Simulation summary

1. 5-atom Pd cluster on the hydroxylated α-Al2O3(0001) surface (bridging OH density 15.3 nm⁻²), most stable structure located, not reacted with the substrate: r²SCAN+rVV10 (remark: this method missed its lab check; may include a change of the surface itself) detachment energy of one atom to an isolated adatom 1.43 eV